DFT results

GeKSb (space group P6_3mc, no. 186) / PBEsol / volume: 31 Å³/atom
FeMn2Pd (space group Pmm2, no. 25), under 4 GPa / PBEsol (remark: doubtful) / volume: 12 Å³/atom
Cd5Se4Te4Zn3 (space group R3m, no. 160) / PBEsol / volume: 29 Å³/atom
shandite-type In2Ni3Se2 / SevenNet-0 (machine-learned potential) / volume: 18 Å³/atom
NiPdAg2O4 (space group P2/m) / PET-OMAD-S (machine-learned potential) / volume: 12 Å³/atom
MoSe3TeZr (space group P3m1, no. 156) / rVV10 / volume: 25 Å³/atom
BaF6Fr2Pb (space group R3, no. 146) / N12 / volume: 24 Å³/atom
AlN6Sc4Y (space group Amm2, no. 38) / r2SCAN / volume: 12 Å³/atom
AlCOY (space group P6_3mc, no. 186) / HSE06 / volume: 13 Å³/atom
Hf2Sc9Zr (space group Immm, no. 71), -0.75% [010] uniaxial strain / PBEsol / volume: 23 Å³/atom
C2Hf3N2Nb (space group P-6m2, no. 187) / SevenNet-l3i5 (machine-learned potential) / volume: 12 Å³/atom
ordered Si0.375Ge0.625 (space group R3m, no. 160) / GFN1-xTB (tight binding) / volume: 23 Å³/atom